First-principles data

Within PBE, HfZr2N3 (P21/m) is found to have a formation energy of -1.8 eV per atom.

Mg2Zn5CdO8 (P1) was studied in PBEsol, where its formation energy equals -1.7 eV per atom.

ferroelectric orthorhombic hafnium dioxide was studied in PW91 (remark: doubtful: it includes the strain energy of another functional's geometry), where its formation energy equals -3.5 eV per atom. Experiment gives HfO2 (monoclinic, P21/c) a formation enthalpy of -1144.7 kJ/mol (298 K).

WMo2ReS8 (Pm) was studied in PBE+D3(BJ), where its formation energy equals -0.8 eV per atom.

ZrTi3O8 (Cmmm) was studied in r2SCAN+rVV10 (remark: doubtful: it includes the strain energy of another functional's geometry), where its formation energy equals -3.5 eV per atom.

Within LDA, Cu5NiAl2 (Pn-3m) (remark: doubtful: it includes the strain energy of another functional's geometry) is found to have a formation energy of -0.2 eV per atom.

Within PBE, Ca2TiNbO6 (P4/mmm) is found to have a formation energy of -3.0 eV per atom.

HfGeZrTiO8 (P2) was studied in SevenNet-l3i5 (machine-learned potential), where its formation energy equals -2.8 eV per atom.

BaCaH4Ge2O8 (I-4) was studied in LAK (remark: doubtful: it includes the strain energy of another functional's geometry), where its formation energy equals -2.0 eV per atom.

Within rev-vdW-DF2, Pt2Mo-type VNi2 (Immm) (remark: doubtful: it includes the strain energy of another functional's geometry) is found to have a formation energy of -0.3 eV per atom.

Within TPSS, Y4As2Se3 (P-6m2) is found to have a formation energy of -1.5 eV per atom.

Within PBE, NiCuAl (Imm2) is found to have a formation energy of -0.3 eV per atom.